Computed values

Within r2SCAN meta-GGA, substitutional In on the W site in amorphous Ru46W28N26 (arithmetic mean over sites) (remark: not checked against measurements; a learned potential made the glass; some hops end in hardly any well; only 2 sites gave a value; sites were chosen for an easy hop of the host's atom) is found to have a barrier to hop into a neighbouring W vacancy of 1.73 eV.
Within PBEsol on r²SCAN geometries, substitutional Sb on the W site in amorphous WSi2 (arithmetic mean over sites) (remark: not checked against measurements; a learned potential made the glass; sites were chosen for an easy hop of the host's atom) is found to have a barrier to hop into a neighbouring W vacancy of 0.80 eV.